Simulation summary

DFT (PBE) run on BaPd (P63/mmc), (10-10) surface finished: work function = 1.87 eV
DFT (PBE) run on L12 ScIr3(110) finished: work function = 4.44 eV
r2SCAN+rVV10 run on orthorhombic Yb3GeO(101) (Pnma) finished: work function = 2.76 eV
r2SCAN+rVV10 run on CsZr4N5 (R-3m), (0001) surface finished: work function = 2.27 eV
r2SCAN meta-GGA run on orthorhombic PdBi(110) (Cmcm) finished: work function = 4.17 eV
DFT (PBE) run on tetragonal KZrRh5As2(001) (P4/mmm) finished: work function = 1.39 eV
DFT (PBE) run on CrB-type niobium monoboride(001) (Cmcm) finished: work function = 3.45 eV; vs measured: NbB (Cmcm): work function 3.61 eV (298 K)
DFT (PBE) run on Sr2Ni3 (P-3m1), (0001) surface, no spin finished: work function = 2.94 eV